Calculated properties

Q: What does r2SCAN give for a Ga atom (bonded to 5 O; 2.34 Å from the defect) at an O vacancy holding one H (charge +1; as H on metal; the missing O was bonded to 3 Ga; nearest metals Ga at 1.8 Å, Ga at 2.3 Å, Ga at 2.8 Å, Ga at 3.0 Å and Ga at 3.1 Å) in a-InGaZnO (In:Ga:Zn = 1:4:1) (remark: such values missed their lab check; a learned potential made the glass)?
A: The quadrupole coupling C_Q of ⁷¹Ga is 22.3 MHz and the field-gradient asymmetry η is 0.67.

Q: What does HSE06 give for a V_O–H complex near the Si(001)/HfO₂ interface (0.3 Å into the amorphous HfO2 from interface 1, the upper (001) face of Si against HfO2) (remark: one site in one model; a metastable level; the passivant doesn't stay bonded at the defect; the defect moves or rebonds away from this site; its depth differs with its charge; this method missed its lab check)?
A: The transition level above valence band of Si (+2/+1) is 0.37 eV.

Task: estimate the RPBE result for L12 Cu₃Pt (remark: not checked against measurements).
Answer: electron-phonon coupling constant λ 0.129, transport electron-phonon coupling constant λ_tr 0.135 and logarithmic average phonon energy ω_log 14.3 meV

Q: What does PBEsol give for Ir_Zr in rock-salt NZr (space group Fm-3m, #225) (remark: not checked against measurements)?
A: The isotropic principal value of the elastic dipole (positive if it expands the crystal) is -5.1 eV.

Q: What does HSE06 on r²SCAN+rVV10 geometries give for GaN (wurtzite), Lu content 16.7% of cation sites ((0001)-oriented film at 0% epitaxial strain, biaxial, one Ga₄₀Lu₈N₄₈ special quasirandom structure, uniform switching through the hexagonal layered (h-BN-type) phase) (remark: not checked against measurements)?
A: The switching barrier is 462.5 meV per formula unit.

Q: What does a collision-limit estimate on PBE0-D3(BJ) give for the gas-phase reaction BH3(AsH3) → BH3 + AsH3 (remark: not checked against measurements)?
A: The log10 of an upper bound on the high-pressure rate constant in s⁻¹ (200 °C) is 7.9, the log10 of an upper bound on the high-pressure rate constant in s⁻¹ (300 °C) is 9.4 and the log10 of an upper bound on the high-pressure rate constant in s⁻¹ (400 °C) is 10.5.

Task: estimate the ωB97M-V/SMD//B3LYP-D4 result for Si–Si bond cleavage in SiH(GeH₃)(SiH₃)-SiH₃ (SiGe cluster model) by H2O in aqueous solution (direct mechanism in pure water, no adduct, 3 extra explicit H2O) (remark: this method missed its lab check).
Answer: electronic energy of the reactant complex relative to the separated reactants -22.4 kJ/mol, electronic energy of the transition state relative to the separated reactants (Si-O forms, Si-Si breaks and 4 H transfers) 105.8 kJ/mol and electronic energy of the product complex relative to the separated reactants -71.8 kJ/mol

Task: estimate the r²SCAN+rVV10 result for a C atom (bonded to 2 H, C and Ga, and to Ti of the surface) of intact adsorbed GaEt3 on bare C54-TiSi2(001) (coverage 0.64 per nm²) (remark: the thin slab distorts; the surface is metastable, as it has a lower form; at best metastable, as a reacted form is lower).
Answer: shortest bond length C-H 1.10 Å, longest bond length C-H 1.12 Å, bond length C-C 1.53 Å, bond length C-Ga 2.09 Å, bond length C-Ti (to the surface) 2.48 Å and height above the adsorbate-free surface's top heavy atom 2.6 Å

Q: What does LAK on r²SCAN geometries give for an In atom (neighbours O at 2.05, 2.13, 2.17, 2.17 and 2.33 Å; nearest metal Ga at 2.99 Å; 4.63 Å from the defect) at an O vacancy holding one H (charge 0; as H on metal; the missing O was bonded to 3 In and 1 Ga; nearest metals Ga at 1.8 Å, In at 2.4 Å, In at 2.5 Å, In at 2.6 Å and Ga at 3.4 Å) in a-InGaZnO (In:Ga:Zn = 2:1:2) (remark: not checked against measurements; a learned potential made the glass; it may ionize in a larger cell; the isotropic part lacks core polarization; this form is never the stable one in HSE06)?
A: The isotropic ¹¹⁵In hyperfine coupling is 145 MHz, the principal ¹¹⁵In hyperfine value (smallest in size) is 144 MHz, the principal ¹¹⁵In hyperfine value (middle in size) is 145 MHz and the principal ¹¹⁵In hyperfine value (largest in size) is 147 MHz.

Q: What does r²SCAN+rVV10 give for SnCl4 adsorbed on methylated amorphous SiO2 (a model of SiOCH), with 2.8 Si-CH3 and 1.4 OH per nm² (1.45 nm² cell) (remark: one patch of a glass that a learned potential made; the slab may have a lower form)?
A: The shortest distance from the molecule's Sn to the surface's O is 2.49 Å, the shortest distance from the molecule's Cl to the surface's H is 2.45 Å and the net Bader charge of the adsorbed molecule is -0.02 e.

Task: estimate the LAK on r²SCAN geometries result for an In atom (bonded to 6 O and 1 H; to 6 O without the defect; 1.91 Å from the defect) at interstitial H (charge -1; as H on metal; nearest metals In at 1.8 Å, In at 1.9 Å, Ga at 2.8 Å, Ga at 3.0 Å and Ga at 3.7 Å) in In-Ga-O in the amorphous phase (In:Ga at. ratio 3:1) (remark: such values missed their lab check, which had only other elements; a learned potential made the glass; usually not the lowest form at this charge).
Answer: quadrupole coupling C_Q of ¹¹⁵In 137 MHz

Q: What does RPBE//rev-vdW-DF2 give for H loss from adsorbed NH₃ to give NH₂* and H* on Mo(110) after preadsorption of 2.3 C5H5 per nm² (cell cross-section 1.75 nm^2) (remark: not checked against measurements)?
A: The reaction energy (each species adsorbed separately) is -0.84 eV.